Calculated properties

- CoNi2Ga in P4/mmm: LDA total magnetic moment per atom 0.5 μ_B/atom
- KLiSe in P-6m2: PBEsol ΔHf -1.1 eV/atom